First-principles data

Formula; Symmetry; Method; Bulk modulus [GPa]
triclinic Cs₂GaBTe₅; P1̄; r2SCAN+rVV10; 15
KBaBiSnO6; F-43m; r²SCAN; 128
triclinic Co₄Sc₃Cr₂V₃O₁₆; P1; r²SCAN; 181
Ba3Ge2O4; R-3m; r2SCAN+rVV10; 75
Ni(IO3)2; Pa-3; r2SCAN+U; 43
ScTi8N9; I4/mmm; r²SCAN; 285
chalcocyanite (copper sulfate); -; r2SCAN+U+rVV10; 80
triclinic Fe₄As₅Se₃; P1; r²SCAN; 116